{"compound": "amorphous In-Ga-Zn-O (In:Ga:Zn = 3:1:2)", "system": "In atom (bonded to 6 O at 2.13 to 2.28 Å), defect-free, quenched sample 7", "method": "DFT (r2SCAN)", "remark": "such values missed their lab check, which had only other elements; a learned potential made the glass", "indium-115 quadrupolar coupling C_Q [MHz]": 75, "quadrupole asymmetry parameter η": 0.81}
{"compound": "amorphous In-Ga-Zn-O (In:Ga:Zn = 1:3:2)", "system": "O atom (neighbours Ga at 1.90 Å (which has 4 O), Ga at 2.04 Å (5 O), Zn at 2.05 Å (4 O); 2.38 Å from the defect) at an O vacancy (charge +2; the missing O was bonded to 2 In, 1 Ga and 1 Zn; nearest metals In at 2.1 Å, Ga at 2.2 Å, Zn at 2.5 Å, Zn at 3.6 Å and In at 3.6 Å)", "method": "LAK ΔSCF on r2SCAN geometries", "remark": "not checked against measurements; a learned potential made the glass; without the cell's charged background, about 0.2 eV higher per unit of positive charge", "O 1s chemical shift in binding energy, referenced to the average of all O sites in the defect-free film [eV]": 0.16}